N on O's site in amorphous Ga-Zn oxide (Ga:Zn = 2:1), mean over 7 sites with 2 Ga + 1 Zn around the replaced O by HSE06 hybrid DFT (remark: a learned potential made the glass; not checked against measurements, and a related check on crystals missed; a single hole may be bound too weakly) -> effective U of the defect 0.38 eV
interstitial C near the interface of SiO2 on the polar faces of 4H-SiC, 4H-SiC(000-1)/a-SiO2, C face, interface 2, 4.5 Å into a-SiO2, with 1 O + 1 Si nearest neighbours in charge state +2 and 1 O + 2 Si in charge state -2 by TASK (remark: one site in one model; includes a wider rearrangement of the stack; its rebonding leaves an atom further out short of a bond; involves a charge that breaks a bond of the interface's own; not converged with the cell's size; the same calculation in HSE06 missed its lab check) -> defect effective U parameter centered on charge state 0 2.18 eV, defect effective U parameter centered on charge state -1 0.89 eV
interstitial O near the Al2O3/Si(001) interface, 1.9 Å into the Si from interface 2 (lower Si(001) face against Al2O3), q=0 bonding 2 Si, q=-2 bonding 2 Si by TASK (remark: one site in one model; includes a wider rearrangement of the stack; its rebonding leaves an atom further out short of a bond; not converged with the cell's size; its depth differs with its charge; the same calculation in HSE06 missed its lab check) -> defect effective U parameter centered on charge state -1 0.16 eV
amorphous gallium zinc oxide (Ga:Zn = 1:5 in atomic ratio) with interstitial oxygen, at a site where it relaxes in charge state 0 to a peroxide ion, with O–Zn bonds of 2.02, 2.03 and 2.10 Å on one O and 1.96 and 2.16 Å on the other by HSE06 (relaxed in HSE06) (remark: a learned potential made the glass; not checked against measurements, and a related check on crystals missed; one site in one model; a lower form exists; includes a lasting rearrangement of the glass) -> effective U of the defect -0.45 eV
interstitial H near the SiO2/Si(001) interface, on the a-SiO2 side, 0.6 Å from interface 1, bonds to Si: 2 at charge +1, 1 at charge -1 by HSE06 hybrid DFT (remark: one site in one model; its rebonding leaves an atom further out short of a bond; its depth differs with its charge; this method missed its lab check) -> defect effective U parameter centered on charge state 0 -0.13 eV
one N atom replacing one O atom in amorphous In-Ga-Zn oxide (In:Ga:Zn atomic ratio 5:1:3), mean across sites by DD-PBE0 (remark: a learned potential made the glass; not checked against measurements, and a related check on crystals missed; a single hole may be bound too weakly) -> effective U of the defect -0.02 eV
an O vacancy near the interface of HfO2 on GaAs(110), 4.2 Å into the amorphous HfO2 from interface 1, the upper (110) face of GaAs against HfO2, at a site bonded to 4 Hf by TASK (remark: one site in one model; includes a wider rearrangement of the stack; the same calculation in HSE06 missed its lab check) -> defect effective U parameter centered on charge state -1 0.69 eV
near-interface interstitial H atom in the Al2O3-on-Al0.25Ga0.75N(0001) stack, a-Al2O3/Al0.25Ga0.75N(000-1) (N face) interface 2, 4.6 Å into the a-Al2O3, 1 O bonded at q = +1, 1 Al bonded at q = -1 by HISS (remark: one site in one model; its depth differs with its charge; the same calculation in HSE06 missed its lab check) -> defect effective U parameter centered on charge state 0 -3.59 eV
In monovacancy near the interface of Al2O3-capped, As-terminated In0.5Ga0.5As(001), 5.4 Å deep in In0.5Ga0.5As at the lower interface 2, As-terminated In0.5Ga0.5As(001)/Al2O3, 4 As neighbours by TASK (remark: one site in one model; the defect moves or rebonds away from this site; the same calculation in HSE06 missed its lab check) -> defect effective U parameter centered on charge state +2 -0.01 eV, defect effective U parameter centered on charge state +1 0.60 eV, defect effective U parameter centered on charge state 0 -0.25 eV
Ga vacancy near the pseudomorphic Al0.25Ga0.75N/GaN(0001) interface, depth 4.2 Å in Al0.25Ga0.75N from interface 1, GaN Ga-face (0001) contacting Al0.25Ga0.75N, bonded to 4 N by TASK (remark: one site in one model; the defect moves or rebonds away from this site; not converged with the cell's size; a broken-symmetry spin state; the same calculation in HSE06 missed its lab check) -> defect effective U parameter centered on charge state +2 -0.84 eV
substitutional gallium (Ga_Hf) near the interface in an amorphous HfO2-on-InGa3Zn2O8 stack, both layers amorphous, layer: amorphous HfO2, distance from interface 2: 1.5 Å, bonded atoms: 6 O by HSE06 hybrid DFT (remark: one site in one model; includes a wider rearrangement of the stack; involves a charge at which the stack's own anions bond to each other; this method missed its lab check) -> defect effective U parameter centered on charge state 0 -0.16 eV